Relaxed structures from a DFT study of a free-standing (110) film of 4 cation layers cut from tetragonal (P42/nmc) ZrO2; indexed on a 3.6 × 3.6 × 5.2 Å cell, bare

They can include metastable forms, forms that only their symmetry keeps from distorting, and reference structures, such as a clean host or a free molecule. Many lattices were held, and may come from another functional. Learned potentials proposed many of the starting structures, and made any amorphous part.

A film (16 O and 8 Zr atoms), relaxed in r2SCAN+rVV10:
24
Lattice="5.0837 0 0 0 5.2038 0 0 0 23.9" pbc="T T F"
O 0.826 1.809 7.024
O 3.369 4.412 7.025
Zr 2.053 0.544 7.919
Zr 4.596 3.145 7.92
O 3.477 1.69 8.798
O 0.938 4.29 8.801
O 1.107 1.478 9.721
O 3.652 4.078 9.723
Zr 0.017 0 10.646
Zr 2.557 2.602 10.643
O 3.799 1.309 11.577
O 1.263 3.914 11.58
O 1.273 1.281 12.319
O 3.821 3.884 12.322
Zr 5.067 2.597 13.256
Zr 2.523 5.198 13.253
O 3.972 1.118 14.175
O 1.435 3.717 14.178
O 1.604 0.904 15.099
O 4.15 3.504 15.102
Zr 3.031 2.047 15.98
Zr 0.49 4.649 15.982
O 4.257 0.78 16.874
O 1.717 3.382 16.876
